formula & symmetry & method & remark & result \\
\hline
TiSiB & Pnma & r²SCAN & - & density 4.47 g/cm3; formation energy ΔE$_{cp}$ relative to the most competing phases 403 meV/atom; energy of cohesion 5.61 eV per atom; density of states at the Fermi level 0.44 per eV per atom \\
scandium titanium chloride (ScTi$_{8}$Cl$_{18}$) & P2/m, monoclinic & r2SCAN+U+rVV10 & the magnetic order is undecided & maximum local magnetic moment 1.82 Bohr magnetons; J$_{s}$ 0.08 T \\
magnesium gallium chromium oxide (MgGaCrO$_{4}$) & P$\bar{4}$m2, tetragonal & r2SCAN+U & - & energy of antiparallel relative to parallel spins with identical cell and atomic positions -21.7 meV per magnetic atom; change in ferromagnetic stabilization energy per 1% increase in volume 2.09 meV per magnetic atom; relative volume difference between parallel and antiparallel spin alignments (parallel minus antiparallel) 0.24 %; ratio of magnetic moment magnitudes, parallel to antiparallel spin order 1.01; −Δ(E$_{FM}$ − E$_{AFM}$)/(E$_{FM}$ − E$_{AFM}$) for a 1% volume increase 9.6 %; energy of the ferromagnetic state relative to the antiferromagnetic state at the same geometry 22 meV per magnetic atom \\
potassium barium germanide (K$_{2}$BaGe$_{4}$) & P3m1, trigonal & r²SCAN & - & atomic volume 46 Å^3/atom \\
manganese iron germanide (MnFe$_{3}$Ge$_{2}$) & P$\bar{6}$2m, hexagonal & r²SCAN & - & maximum local magnetic moment 3.38 Bohr magnetons; J$_{s}$ 1.47 T; Fermi-level spin polarization magnitude 3 %; energy by which FM order is favored over the best competing order 101.5 meV per magnetic atom \\
intermetallic Pt$_{3}$Ga$_{3}$Sn$_{4}$ & Im$\bar{3}$m, cubic & r²SCAN & - & top of the filled d band -2.74 eV \\
Hg$_{3}$AsSe$_{4}$I & P6$_{3}$mc, hexagonal & HSE06+D3 & - & net magnetic moment μ 0.0 μB/atom \\
ScMoO$_{7}$I & P$\bar{1}$, triclinic & r2SCAN+D4 & - & formation energy from the elements -1.9 eV per atom \\